Q: What does ωB97X-D3(BJ) give for gaseous Ir(EtCp)2⁺ (singlet, cation of: bis(ethylcyclopentadienyl)iridium)?
A: The ZPE is 7.804 eV.

Q: What does rev-vdW-DF2//r2SCAN+rVV10 give for the ligand transfer F* + AlH(CH3)2 → H* + AlF(CH3)2, which hands H to a top Hf atom (originally bonded to 5 F and 1 O) on amorphous HfO$_{2}$ (6.7 F nm⁻²) (surface unit cell of 1.19 nm²) (remark: not checked against measurements; one patch of a glass that a learned potential made; the surface is metastable, as it has a lower form)?
A: The initial-state adsorption energy E$_{ads}$ (negative values indicate binding) is -1.72 eV, the reaction energy from the separated reactants to the separated products is 0.24 eV, the ΔE from separated reactants to adsorbed products, prior to desorption is -1.15 eV and the E$_{des}$(product) is 1.39 eV.

Q: What does ωB97M-V//r2SCAN+rVV10 give for isopropoxodimethylaluminium adsorbed on a-SiO$_{2}$ (4.1 OH/nm²) (1.45 nm² surface unit cell) (remark: not checked against measurements; one patch of a glass that a learned potential made; the reference surface relaxed to a lower form; the slab has a lower form)?
A: The non-dissociative adsorption energy (negative if bound) is -1.75 eV.

Task: estimate the HSE06 on r2SCAN geometries result for an In atom (bonded to 5 O and 1 H; to 6 O without the defect; 2.17 Å from the defect) at an O vacancy holding one H (charge +1; as H on metal; the missing O was bonded to 4 In; nearest metals In at 2.2 Å, In at 2.2 Å, In at 2.4 Å, In at 2.6 Å and In at 3.6 Å) in amorphous In2O3 (remark: such values missed their lab check, which had only other elements; a learned potential made the glass; includes a lasting rearrangement of the glass).
Answer: ¹¹⁵In quadrupole coupling C_Q (eQV_zz/h) 266 MHz

Q: What does r2SCAN+rVV10 give for a Mo atom (in Cl2MoO; bonded to O and 2 Cl, and to Si of the surface) of reacted MoOCl4 (split into Cl2MoO (on Si) and 2 × Cl (on Si)) on p(2×2) asymmetric-dimer reconstruction of clean Si(100) (at a coverage of 0.85/nm²) (remark: other products may be lower)?
A: The d_Mo-O is 1.86 Å, the smallest bonded Mo–Cl distance is 2.23 Å, the longest Mo–Cl bond is 2.32 Å, the Mo–Si bond length to the surface is 2.32 Å and the vertical position with respect to the top non-H surface atom prior to adsorption is 1.8 Å.

Task: estimate the DD-PBE0 result for H at an interstitial site in amorphous In-Zn oxide (In:Zn = 1:2 at. ratio) (156-atom model no. 2, E$_{F}$ = E$_{CBM}$, chemical potential from ½H$_{2}$) (remark: a learned potential made the glass; not checked against measurements; corrected for the glass's own relaxation).
Answer: ΔE$_{f}$ of the most stable configuration among the sites, q = +1 -1.23 eV

Q: What does r2SCAN+rVV10 give for P42/nmc-phase ZrO$_{2}$ with 3.12% Ge cation substitution and uncompensated vacancies on 3.12% of the O sites (fully relaxed, single Zr$_{31}$GeO$_{62}$ SQS)?
A: The Bader charge of Ge (average) is 0.40 e, the Bader charge of Zr (average) is 2.69 e and the Bader charge of O (average) is -1.35 e.

Task: estimate the DD-PBE0 result for interstitial H in a non-crystalline In-Ga-Zn mixed oxide (In:Ga:Zn = 5:1:3 by moles of metal) (168-atom model no. 2, E$_{F}$ = E$_{CBM}$, chemical potential from ½H$_{2}$) (remark: a learned potential made the glass; not checked against measurements; includes a lasting rearrangement of the glass).
Answer: E$_{form}$ at the most stable site (OH beside 2 trapped e⁻, q = -1) -0.33 eV

Task: estimate the r2SCAN meta-GGA result for an In atom (neighbours O at 2.12, 2.15, 2.17 and 2.27 Å; nearest metal Zn at 3.16 Å; 1.84 Å from the defect) with the most spin in its sphere at an O vacancy (charge +1; the missing O was bonded to 1 In and 2 Zn; nearest metals Zn at 1.8 Å, In at 1.8 Å, Zn at 1.9 Å, Ga at 3.5 Å and Ga at 3.7 Å) in amorphous In-Ga-Zn oxide (In:Ga:Zn = 1:2:1) (remark: not checked against measurements; a learned potential made the glass; this method's Ga and In couplings were 30 to 70% too small in two measured radicals; the isotropic part lacks core polarization; this form is never the stable one in HSE06).
Answer: isotropic hyperfine parameter a for In-115 4193 MHz, principal hyperfine parameter A$_{ii}$ of ¹¹⁵In (smallest in magnitude) 4118 MHz, ¹¹⁵In hyperfine interaction along the principal axis of second-strongest coupling 4122 MHz and largest-magnitude eigenvalue of the In-115 hyperfine matrix 4339 MHz

Task: estimate the B2GP-PLYP-D3(BJ)//ωB97X-D3(BJ) result for the gas-phase dissociation Mo(Me-amd) → Mo + Me-amd (Me-amd: N,N'-dimethylacetamidinato) (remark: not checked against measurements).
Answer: bond cleavage energy at 0 K 2.90 eV

Task: estimate the HSE06 hybrid DFT result for La on Ga's site next to a vacancy of Ga in wurtzite GaN [P63mc] (in the lowest form on its migration path) (remark: a rival form or path lies close; not checked against measurements).
Answer: V$_{rel}$ (q = -3, E$_{F}$ = VBM) 17.5 Å3 and ΔV$_{rel}$ (q = -3, E$_{F}$ = E$_{C}$) -0.8 Å3

Q: What does RPBE ΔSCF on r2SCAN+rVV10 geometries give for a surface Ru atom (bonded to 2 H and 9 Ru; 1.2 Å below the adsorbate-free surface's top heavy atom) beside the adsorbed product of the step H2 → H* + H* (H2 dissociates at a bond to H) on (0001) face of ruthenium with 25% of its hcp hollows filled by oxygen in a 2×2 superstructure (at a coverage of 0.99/nm²) (remark: the product may have lower forms)?
A: The Ru 3d5/2 core-level binding energy relative to E$_{F}$ (calibrated against one experimental peak) is 279.58 eV and the Ru 3d5/2 CLS relative to the substrate component is -0.42 eV.